Q: What does revTPSS give for a two-dimensional structure of BP (two layers, parallel, B over B)?
A: The computed smallest direct gap is 0.475 eV.

Q: What does HSEsol give for a two-dimensional structure of BiSbSe2Te (two layers, turned 180°, Se over Se)?
A: The computed smallest direct gap is 1.346 eV.

Q: What does HSE06@PBE give for a sheet of ZrAsBr?
A: The computed smallest direct gap is 2.525 eV.

Q: What does PBE+D3(BJ) give for a two-dimensional structure of BiSbSe3?
A: The computed smallest direct gap is 1.087 eV.

Q: What does PW91 give for a two-dimensional structure of ordered AlSe0.5S0.5 (two layers, parallel, Se over S)?
A: The computed smallest direct gap is 2.518 eV.

Task: estimate the LDA (VWN) result for a two-dimensional structure of WSeTe.
Answer: computed smallest direct gap 1.407 eV

Task: estimate the HSE06 result for a two-dimensional structure of InS (two layers, turned 180°, S over S).
Answer: computed smallest direct gap 2.451 eV

Q: What does HSE03 give for a two-dimensional structure of Sb2SSeTe (two layers, parallel, Te over Sb)?
A: The computed smallest direct gap is 0.548 eV.

Task: estimate the HSEsol result for a sheet of BiAsSe2Te (two layers, turned 180°, Te over Bi).
Answer: computed smallest direct gap 0.798 eV

Task: estimate the HSE06@PBE result for a two-dimensional structure of InSe.
Answer: computed smallest direct gap 2.374 eV

Task: estimate the LDA (VWN) result for a two-dimensional structure of WS2 (two layers, turned 180°, S over W).
Answer: computed smallest direct gap 1.863 eV

Q: What does HSE06 give for a two-dimensional structure of MoSTe?
A: The computed smallest direct gap is 2.089 eV.